Simulation summary

rev-vdW-DF2 gives MoO2Cl adsorbed on Mo/Si-terminated tetragonal MoSi2(110) a minimum bond length from adsorbed-species molybdenum to surface silicon of 2.40 angstrom, a shortest Mo-Mo bond length at the adsorbate/surface interface of 2.94 angstrom, a minimum bond length from adsorbed-species chlorine to surface molybdenum of 2.92 angstrom, a minimum bond length from adsorbed-species oxygen to surface molybdenum of 2.13 angstrom, a Mo–Cl bond distance in the adsorbate of 2.43 angstrom and a Mo–O bond distance in the adsorbate of 1.84 angstrom.
rev-vdW-DF2 predicts that MoO2Cl2 adsorbed on Si-terminated Mo5Si3(110) has a minimum bond length from adsorbed-species molybdenum to surface silicon of 2.49 angstrom, a shortest Mo-Mo bond length at the adsorbate/surface interface of 2.91 angstrom, a minimum bond length from adsorbed-species chlorine to surface molybdenum of 2.52 angstrom, a minimum bond length from adsorbed-species oxygen to surface silicon of 1.66 angstrom, a Mo–Cl bond distance in the adsorbate of 2.56 angstrom and a Mo–O bond distance in the adsorbate of 1.99 angstrom.